crystal & system & theory & remark & result \\
\hline
chlorinated m-HfO$_{2}$($\bar{1}$11) (2.3 terminal Cl/nm², 6.9 bridging Cl/nm²) & reaction Cl* + RuO4 → RuO4Cl* (bound by one of its O in the place of that Cl), 1.31 nm² cell, gas at 10 Pa & transition-state theory on HSE06-D3(BJ)//r2SCAN+rVV10 & r2SCAN+rVV10 missed its lab check on sticking probabilities; includes the strain of a crowded layer & Arrhenius activation energy for reaction from the adsorbed state (250 °C) 1.28 eV; log10 k$_{fwd}$ (k$_{fwd}$ in s⁻¹, adsorbed reactant) at 250 °C -1.4; log10(k$_{rev}$/s⁻¹) at 250 °C 10.3; log10 of the forward rate per site in s⁻¹ at 250 °C, ignoring the reverse reaction -8.7 \\
bare W(110) & reaction HfCp2Cl2 → C10H9Cl2Hf* + H* (by C-H scission; HfCp2Cl2 = dichlorobis(cyclopentadienyl)hafnium) at a full inhibitor layer of aniline (bound by aniline → C6H6N* + ½ H2; 2.7 per nm²), less one molecule per cell,, 1.48 nm² cell, gas at 10 Pa & transition-state theory on r2SCAN+rVV10 & not checked against measurements; with estimated vibrations & Arrhenius activation energy for reaction from the adsorbed state (250 °C) 0.68 eV; log10 of the prefactor of the reaction from the adsorbed state in s⁻¹ at 250 °C 13.1; log10 k$_{fwd}$ (k$_{fwd}$ in s⁻¹, adsorbed reactant) at 250 °C 6.6; log10(k$_{rev}$/s⁻¹) at 250 °C 4.2; lg of the reactive collision probability at the surface at 250 °C 0.0 \\
bare Ru(0001) & reaction Hf(NMe2)4 → C8H23HfN4* + H* (by C-H scission; Hf(NMe2)4 = tetrakis(dimethylamido)hafnium) at a full inhibitor layer of benzenethiol (bound by PhSH → C6H5S* + ½ H2; 1.9 per nm²), 1.57 nm² cell, gas at 10 Pa & transition-state theory on rev-vdW-DF2//r2SCAN+rVV10 & not checked against measurements; assumes that the H is carried off; the inhibitors move aside, over an unknown barrier; with estimated vibrations & lg(r$_{net}$ / s⁻¹) per site, competing pathways excluded, T = 150 °C -5.6; lg(r$_{net}$ / s⁻¹) per site, competing pathways excluded, T = 250 °C -5.8; lg(r$_{net}$ / s⁻¹) per site, competing pathways excluded, T = 350 °C -5.9 \\
amorphous WO3 with 4.1 OH per nm² (a model of tungsten's native oxide), carrying the product of O-H* + MoOCl4 → O-MoOCl3* + HCl & H2 adsorbed, 1.46 nm² cell, gas at 10 Pa & transition-state theory on optB88-vdW//r2SCAN+rVV10 & not checked against measurements; one patch of a glass that a learned potential made; the precursor's own reaction is doubtful; the reference surface relaxed to a lower form & common logarithm of the fraction of sites occupied by the intact molecule at equilibrium at 250 °C, disregarding reactions -7.2 \\